DFT results

Calculations on platinum on the silicon site (Pt_{Si}) in 3C-SiC (3C polytype, charge +1, spin 1/2, about C1 symmetry, nucleus: Si with 4 C at 1.88 Å, 3.15 Å from the atom with the most spin) with DD-PBE0 on HSE06 geometries yield a net spin on the atom (in its Voronoi cell) of 0.018 electrons.
With DFT-HSE06, we obtain for Tc on Hf's site in monoclinic HfO2 (P21/c) (charge -1, spin 1, about C1 symmetry, nucleus: Hf with 7 O at 2.04 to 2.25 Å, 3.39 Å from the atom with the most spin) a net spin on the atom (in its Voronoi cell) of 0.001 electrons and a net d spin on the atom (in its PAW sphere) of 0.001 electrons.